Computed values

compound	symmetry	theory	bulk modulus K [GPa]
ScGe	Cmcm	DFT-r2SCAN	95
κ-Zr9Mo4B	-	DFT-r2SCAN	136